Calculated properties

Task: estimate the r²SCAN result for an In atom (bonded to 5 O; 3.89 Å from the defect) at an O vacancy holding one H (charge +1; as H on metal; the missing O was bonded to 1 Ga and 2 Zn; nearest metals Ga at 1.7 Å, Zn at 2.0 Å, Ga at 3.0 Å, Zn at 3.1 Å and Ga at 3.7 Å) in amorphous InGaZnO4 of low density (5.53 g/cm³) (remark: such values missed their lab check, which had only other elements; a learned potential made the glass).
Answer: ¹¹⁵In quadrupole coupling C_Q (eQV_zz/h) 163 MHz and ηQ 0.53

Q: What does r²SCAN give for migration of the molybdenum interstitial in zirconium diboride (P6/mmm)?
A: The QB(Mo, TS) from Bader charge analysis is -0.23 e, the μ(Mo) at the transition state is 0.0 μ_B, the relaxation volume ΔV_rel at the transition state is 27.9 Å^3, the d_min(Mo-B) at the TS is 1.89 angstrom and the d_min(Mo-Zr) at the TS is 2.12 angstrom.

Q: What does r²SCAN give for an In atom (neighbours O at 2.05, 2.15, 2.17, 2.21 and 2.21 Å; nearest metal Ga at 2.96 Å; 4.2 Å from the defect) at an O vacancy (charge +1; the missing O was bonded to 2 In and 1 Ga; nearest metals In at 2.0 Å, In at 3.0 Å, Ga at 3.1 Å, Ga at 3.2 Å and Ga at 3.3 Å) in amorphous ternary oxide containing indium and gallium in a mole ratio of 1 to 1 (remark: a learned potential made the glass; this form is never the stable one in HSE06)?
A: The s contribution to the local spin moment in the PAW sphere is 0.002 electrons, the spin-up minus spin-down p occupancy of the atom's PAW sphere is 0.001 electrons and the d component of the site-projected spin magnetisation (PAW sphere) is 0.000 electrons.

Task: estimate the r2SCAN+rVV10 result for the reaction O-[C3H9Si]* + MoO2Cl2 → O-MoOCl2(O[C3H9Si])* at a full inhibitor layer of (dimethylamino)trimethylsilane (bound by SiMe3(NMe2) + H* → SiC3H9* + C2H7N; 2.5 per nm²), less one molecule per cell, on α-cristobalite SiO2(101) with 4.9 single silanols per nm² (1.63 nm² cell).
Answer: Bader charge of the reacting Si atom at the transition state 2.99 e and Bader charge of the reacting Mo atom at the transition state 2.58 e

Task: estimate the DD-PBE0 on HSE06 geometries result for the vacancy–magnesium complex (V_N–Mg_Si) in β-silicon nitride (charge -2, spin 1/2, on the N site with 3 Si at a mean 1.73 Å, about Cs symmetry, nucleus: N with 3 Si at 1.72 to 1.78 Å, 4.5 Å from the atom with the most spin).
Answer: a_iso(¹⁴N) 37.1 MHz, ¹⁴N dipolar HFCC A_dip (A∥ = A_iso + 2A_dip) 3.92 MHz, ¹⁴N nuclear quadrupole coupling constant -2.23 MHz and Voronoi atomic spin population ρ 0.084 electrons

Task: estimate the RPBE ΔSCF on r2SCAN+rVV10 geometries result for an I atom (bonded to Zr, and to Cu of the surface; one of 2 alike) of intact adsorbed ZrI4 on bare (111)-oriented copper surface (coverage 1.14 per nm²) (remark: its lab check passed, but had no case like this).
Answer: BE(I 3d5/2) relative to the Fermi edge with single-line experimental calibration 619.67 eV

Q: What does B3LYP-D4/C-PCM with 12 explicit outer waters give for aqueous [Hf(OH)(H2O)7]³⁺ (dodecahedral, singlet)?
A: The mean Hf–OH bond distance is 2.049 angstrom, the average Hf–OH₂ bond length is 2.265 angstrom, the mean number of hydrogen bonds accepted from the solute by outer-shell water molecules is 13.5 and the mean number of HOH···solute hydrogen bonds from the outer waters is 2.5.

Q: What does r2SCAN-D4//PBE0-D3(BJ) give for the gas-phase reaction BiMe2(OiPr) → BiMe2 + OiPr (remark: not checked against measurements)?
A: The DH_298 (bond dissociation enthalpy) is 243.0 kJ mol⁻¹.

Q: What does r2SCAN+rVV10 give for the reaction Si-Si + H2 → Si-H + H-Si of one molecule with one Si-Si bond in amorphous hydrogenated silicon with 10 at.% hydrogen content (simulated as H12Si108) (at one 2.43 Å bond picked for a low product, with the attacked Si bonded to 4 Si, and the leaving Si to 4 Si at angles of 62°, 91° and 119° to the bond) (remark: a learned potential made the glass; the highest of 2 saddles; a higher saddle may lie on the way)?
A: The computed band gap Eg at Γ for the transition structure is 0.88 eV.

Q: What does rev-vdW-DF2 give for a single V atom substituted for Mo in free-standing monolayer 2H-MoSe2 (remark: a lower bound, as the guest's own compounds aren't counted; not checked against measurements)?
A: The neutral defect formation energy (Mo-rich, V from bcc V) is 0.20 eV and the neutral defect formation energy (Se-rich, V from bcc V) is -1.65 eV.

Q: What does r2SCAN+rVV10 give for tricarbonyl(cycloheptatriene)molybdenum adsorbed on AlN(0001) with 75% of the surface Al atoms bearing NH2 and 25% bearing NH3 (1.00 nm² cell) (remark: not checked against measurements; the polar slab has an unscreened field)?
A: The molecular E_ads, negative for exothermic adsorption is -0.72 eV.

Q: What does rev-vdW-DF2//r2SCAN+rVV10 give for the reaction SiH2* → SiH* + H* (decomposition of an adsorbed fragment; the group's H moves to a surface Ge atom that is two bonds from its site) bridging the two atoms of one dimer (Ge and Sn) on otherwise clean Ge(001)-(2×1) surface (2.56 nm² cell) (remark: r2SCAN+rVV10 missed its lab check on barriers; the surface rearranged as it relaxed)?
A: The activation barrier relative to the start of the reaction pathway is 1.08 eV, the reverse barrier is 0.58 eV and the ΔE‡_overall, largest rise from any state to a subsequent one is 1.08 eV.